Simulation summary

r2SCAN meta-GGA gives an O atom (bonded to 3 In; to 3 In and 1 Zn without the defect; 1.38 Å from the defect) at interstitial H (charge -1; as a hydroxyl; nearest metals Zn at 2.4 Å, Ga at 2.5 Å, In at 2.6 Å, In at 2.7 Å and In at 2.8 Å) in amorphous InGaZnO_x (In/Ga/Zn molar ratio 5/1/3) (remark: not checked against measurements; a learned potential made the glass; metals trap two of the electrons, and in HSE06 such forms are almost never as stable as charge +1; without the cell's charged background, about 0.2 eV higher per unit of positive charge; with the core hole its sign may differ) an O 1s binding energy shift in the initial-state approximation, relative to the O mean in the pristine film of -0.43 eV and a ΔE_B(O 1s, initial state) with respect to the same site in the defect-free cell of -0.28 eV. r2SCAN meta-GGA gives Mo-site Cl at the commensurate tetragonal MoSi2(110)/TiN(111) heterointerface, N-terminated on the TiN side (interfacial solute density of one atom per 0.71 nm², 4:9 surface cells in coincidence at 0.1°, TiN side strained by 0.9% and 0.6%) (remark: this method missed its lab check; an idealized interface, with no sites tried inside the TiN; the fracture surfaces are metastable) a solute-induced change in the work of separation per solute atom in the Rice-Wang model, solute on the MoSi2 side after fracture (negative = embrittling) of -5.70 eV and a segregation-induced change in W_sep per unit area (solute staying on the MoSi2 fracture surface) of -1.29 J/m^2. r2SCAN+rVV10 predicts that an F atom (in F2N; bonded to N; one of 2 alike) of reacted NF3 (split into F2N (on Ge) and F (on Si)) on H/Si0.5Ge0.5(100)-(2×1) with two H per dimer, one on each atom (θ = 0.82 nm⁻²) (remark: one random arrangement of the alloy; other products may be lower) has a bond distance R(F–N) of 1.43 Å and a perpendicular height above the outermost heavy atom of the adsorbate-free substrate of 2.4 Å. RPBE//rev-vdW-DF2 gives AlCl3I adsorbed on Al-terminated θ-CuAl2(001) (remark: the same calculation in rev-vdW-DF2 missed its lab check; some starts fell apart, so it may be short-lived) a formation energy w.r.t. Al(s) + HCl(g) + HI(g) + H2(g) of -5.09 eV. r2SCAN with semicore states predicts that an O atom (bonded to 1 In, 1 Ga and 2 Zn at 1.82 to 2.32 Å) in amorphous InGaZnO_x (In/Ga/Zn molar ratio 1/3/2) (non-defective cell, melt-quench realization 4) (remark: such values missed their lab check; a learned potential made the glass; the sign means little, as η is near 1) has a C_Q (e²qQ/h) of ¹⁷O of 3.09 MHz. DFT (PBEsol) predicts that the band of the rock of CH3 bonded to N (mixed with the rock of CH3 bonded to C; the higher in wavenumber of 2 such; 3 modes per cell) at the reacting site after the step Si-H* + Hf(NEtMe)4 → Si-Hf(NEtMe)3* + HNEtMe on Si(111):H with one H on every atop site (in-plane cell area of 1.2 nm²) (remark: the product may have lower forms) has a harmonic vibrational frequency (intensity-weighted average) of 1199 cm⁻¹. ωB97X-D3(BJ) gives gaseous TiHCl2⁻ (triplet, anion of: dichlorohydridotitanium) a Hirshfeld atomic charge of Ti of 0.06 e, a Hirshfeld atomic charge of H of -0.26 e, a minimum Hirshfeld charge on a single Cl atom of -0.41 e, a most positive Hirshfeld charge on a single Cl atom of -0.39 e, a Hirshfeld spin population ρ_spin(Ti) of 1.92 and a Hirshfeld spin population ρ_spin(H) of 0.02. r2SCAN-D4//ωB97X-D3(BJ) gives gaseous BMe3 (name: trimethylborane) an ionization energy (adiabatic) of 9.47 eV.